DFT results

When the reaction O-HfCl3* + H2 → O-HfHCl2* + HCl (co-reactant's ligand exchange; following O-H* + HfCl4 → O-HfCl3* + HCl; the grafted Hf is bonded to one O and one OH of the surface) on α-cristobalite SiO2(101) with 4.9 single silanols per nm² (1.63 nm² cell) is calculated with r2SCAN+rVV10 (remark: this method missed its lab check on barriers), the barrier height referenced to the adsorbed state is 1.65 eV, the ΔE_TS with reactants at infinite separation as reference is 1.58 eV, the E_b,rev referenced to the adsorbed products is 0.03 eV and the E_a,overall incl. desorption (largest energy increase from any state to a later one) is 2.06 eV.
We ran r2SCAN+rVV10 on the etch step (*Ge)2(*SiF)SiF + HF(g) → (*Ge)2SiF2 + *SiHF (HF breaking the Si-Si dimer bond; Ge in place of two of the site's Si neighbours) on (2×1) Si(100) with F on every dimer atom, one each (1.18 nm² slab cell) (remark: this method missed its lab check on barriers) and found that its E(TS) − E(adsorbed state) is 1.50 eV, its saddle-point energy relative to the separated reactants is 1.15 eV, its activation barrier in the reverse direction is 2.85 eV and its overall activation barrier (maximum energy increase from any state to a subsequent one) is 1.50 eV.